Simulation summary

Crystal  Space group  System  Functional  Remark  Result  expt.
ZrCuCsSe<sub>3</sub>  Cmcm  -  DFT (r2SCAN)  -  ε<sub>∞</sub> (r2SCAN) 8.31  -
BiSb<sub>3</sub>Te<sub>6</sub>  Pm  temperature: 300, bands: hse06  Boltzmann transport at a constant relaxation time (r2SCAN's bands fitted to HSE06's, with spin-orbit coupling)  -  undoped Seebeck coefficient at 300 K 45 μV/K  -
Fe<sub>3</sub>VP<sub>4</sub>O<sub>16</sub>  Pm  -  r2SCAN+U  -  maximum local magnetic moment 3.97 μB; net magnetization 0.00 T; energy change from FM to the most stable non-FM ordering -46 meV per magnetic atom  -
Ga<sub>2</sub>GeSe  I-42d  -  hybrid DFT (HSE06)  -  N<sub>v</sub>*K* (electrons, HSE06) 0.9; effective mass m* of electrons along the axis of smallest mass from the HSE06 hybrid functional 0.07 m₀; effective mass m* of electrons along the axis of largest mass from the HSE06 hybrid functional 0.07 m₀; minimum vertical separation between the two lowest conduction bands near the CBM (HSE06) 0.82 eV; assured electron complexity factor (HSE06) 0.9; assured conduction-band density of states effective mass at the HSE06 level 0.07 m₀  -
ZnNi<sub>5</sub>Fe<sub>4</sub>  P4/mmm  -  DFT (r2SCAN)  -  atomic volume 11.3 Å³ per atom  -
LaCu2O4  C2/c  -  r2SCAN+U  -  bulk modulus K 156 GPa  -
Y3NiSn3  Imm2  element: Sn  r2SCAN+rVV10, harmonic  -  min ω<sub>opt</sub>(Γ) (r2SCAN, < 0 if imaginary) 41 cm⁻¹; ω<sub>max</sub>(Γ) (r2SCAN, no LO-TO splitting) 263 cm⁻¹; lowest r2SCAN vibrational frequency among modes that double the unit cell (negative for an imaginary mode) 23 cm⁻¹; frequency of the most unstable phonon mode from r2SCAN (negative, or 0 if all modes are stable) 0 cm⁻¹; maximum phonon energy ħω_max (r²SCAN) 266 cm⁻¹; r2SCAN phonon frequency averaged over all modes 124 cm⁻¹  -
La<sub>2</sub>SeS<sub>2</sub>  P-3m1  -  DFT (r2SCAN)  without LO-TO splitting  highest Γ-point phonon frequency 259 cm⁻¹  -
polar orthorhombic zirconium oxide  -  -  DFT (r2SCAN)  -  ε<sub>∞</sub> (r2SCAN) 5.04  ZrO2 (phase not stated): electronic permittivity 4.8 (refractive index squared)
SnBaGe<sub>3</sub>O<sub>9</sub>  P-6c2  -  strained cells' stresses (r2SCAN)  -  input longitudinal modulus for the AMSET calculation 159 GPa  -
TlHfTe2  R-3m  -  r2SCAN+rVV10  -  atomic volume 30.6 Å³ per atom  -
Ag2BeSiTe4  I-4  -  DFT (r2SCAN)  -  maximum directional lattice thermal conductivity at 300 K from the Boltzmann transport equation with r2SCAN 1.65 W/mK  -
Co<sub>2</sub>FeMn  Fm-3m  (110)-oriented surface  DFT (r2SCAN)  -  work function φ 4.71 eV  -
Na2Mn3O7  P-1  -  r2SCAN+U  -  thermal-conductivity-weighted median phonon mean free path Λ<sub>50</sub> at 300 K (Boltzmann transport, r2SCAN with Hubbard U) 52.0 nm; r2SCAN+U BTE 4ph share of heat-carrying phonon scattering at T = 300 K 7.7 %; ratio of polycrystalline (50 nm grains) to single-crystal lattice thermal conductivity at 300 K in r2SCAN+U 51 %  -
PbY<sub>2</sub>Te  R-3m  -  r2SCAN+rVV10  -  magnetization M 0.00 μ_B/atom  -
AlGa<sub>2</sub>N<sub>3</sub>  Imm2  -  r2SCAN+rVV10  -  atomic volume 11.0 Å³ per atom  -